Simulation summary

ZnO [P63mc], I1 stacking fault on (0001), under 3% compressive strain along the plane's normal, counting the work against that constant stress / PBEsol on r2SCAN geometries / potential energy offset for electrons across the fault, cation-face side minus anion-face side -0.101 eV
SiH3Cl adsorbate on the clean (110) surface of tungsten, coverage 0.88 per nm², reacted: split into SiH3 (on W) and Cl (on W), 1 Si-Cl bond opened / rev-vdW-DF2 (remark: the same calculation in r2SCAN+rVV10 missed its lab check; other products may be lower) / adsorption energy with surface reaction, referenced to the gas-phase molecule (exothermic negative) -3.41 eV
gas-phase dissociative ionization e⁻ + MoCpMe → MoCp⁺ + CH3 + 2 e⁻ / r2SCAN-D4//ωB97X-D3(BJ) (remark: not checked against measurements) / thermochemical threshold Eth(0 K) 8.75 eV
fluorinated (110) face of rutile-phase SnO2 carrying 9.3 fluorine atoms per square nanometer, reaction Sn(acac)3* + F* + Hacac(g) → Sn(acac)4* + HF(g) at a top Sn atom (originally bonded to 5 O and 1 F), surface area of 1.29 nm² per cell / HSE06-D3(BJ)//r2SCAN+rVV10 (remark: not checked against measurements; a state may be metastable; crowded by its periodic images; sensitive to the slab's thickness) / energy of reaction for ligand uptake 1.24 eV
non-crystalline Si2N2O with functional groups at areal densities of 1.7 nm⁻² (NH2), 3.4 nm⁻² (OH) and 3.4 nm⁻² (NH), etch step (*NH)2(*O)Si(OH) + HF(g) → (*NH)2(*O)SiF + H2O(g) (HF replacing OH), fourfold-coordinated Si, initially 1.62/1.66 Å from its O neighbors and 1.70/1.73 Å from its N neighbors, 1.62 Å bond dissociates, 1.18 nm² simulation cell / HSE06-D3(BJ)//r2SCAN+rVV10 (remark: its edge-sharing tetrahedra may be unusually reactive; one patch of a glass that a learned potential made; one site of one small amorphous model; the surface is metastable, as it has a lower form) / calculated thin-slab band gap including surface states after the reaction step and removal of any gaseous product 5.19 eV / slab HOMO energy vs. vacuum after reaction, with any gas-phase product removed -6.20 eV / E_LUMO of the reacted slab (E_vac = 0, any gas product removed) -1.01 eV
free pair of neutral niobium and rhenium atoms, lowest state found, E(AB) − E(A) − E(B) / scalar-relativistic PBE0 (remark: not checked against measurements; lacks spin-orbit coupling, which matters here) / E_int at R = 1.1 Å 129.2 eV / E_int at R = 1.2 Å 75.67 eV / E_int at R = 1.3 Å 42.84 eV / E_int at R = 1.4 Å 22.66 eV / E_int at R = 1.5 Å 10.46 eV / E_int at R = 1.6 Å 3.310 eV
amorphous InZnO_x (In/Zn = 1/3), Zn atom (bonded to 4 O; 3.46 Å from the defect) at an O vacancy (charge 0; the missing O was bonded to 2 In and 2 Zn; nearest metals Zn at 1.6 Å, In at 2.0 Å, Zn at 2.2 Å, In at 2.6 Å and Zn at 2.7 Å) / r²SCAN (remark: such values missed their lab check; a learned potential made the glass; it may ionize in a larger cell) / ⁶⁷Zn quadrupole coupling constant (C_Q) 20.4 MHz / EFG asymmetry parameter η 0.28
gaseous NbOCl2, name: dichlorooxoniobium / ωB97X-D3(BJ) / ZPE 0.141 eV